Computed values

formula; system; method; remark; result
gaseous CoI(CO)3; name: tricarbonyliodocobalt; CCSD(T)//ωB97X-D3(BJ); "not checked against measurements; spin-contaminated; probably a little low, as the bonds to iodine come out too short"; vertical detachment energy of the anion 2.73 eV
gaseous ZrF4(NCMe); name: (acetonitrile)tetrafluorozirconium; ωB97M-V//ωB97X-D3(BJ); not checked against measurements; vertical detachment energy of the rearranged anion 3.09 eV